Computed values

GeSbTi [P4/nmm] by DFT (r2SCAN) → electrons per atom (filled shells, Sb 5s) 1.7, band centre from the Fermi level (filled shells, Sb 5s) -9.26 eV, electrons per atom (filled shells, Sb 5p) 3.4, band centre from the Fermi level (filled shells, Sb 5p) -2.96 eV
AgCsPuS2Se [P21/m] by r2SCAN+rVV10 → site moments (Ag) -0.04 μB, site moments (Pu) 4.14 μB, site moments (Se) -0.12 μB
C13H16O4 [P-1] by r2SCAN+rVV10 → volume 8.5 Å³/atom
Ba4Bi4Zn [P42/nmc] by r2SCAN+rVV10 → states at the Fermi level per eV per atom of its element (Ba 5d) 0.35, states at the Fermi level per eV per atom of its element (Zn 3d) 0.019, states at the Fermi level per eV per atom of its element (Bi 6s) 0.007, states at the Fermi level per eV per atom of its element (Bi 6p) 1.31
Li2SrMnCl6 [R3] by hybrid DFT (HSE06) → calculated band gap 5.83 eV
Br8Fe2La [Cm] by r2SCAN+U+rVV10 → electron mass (along c) 11 m_e, electron mass (along b) 14 m_e
Ce2O6Pa [Immm] by DFT (r2SCAN) → sizes of spin moments (with spin-orbit coupling, Ce) 0.47 μB, net spin moment (with spin-orbit coupling) 0.96 μB per formula unit
CsFePuS3 [P21/m] by r2SCAN+rVV10 → formation energy -1.49 eV/atom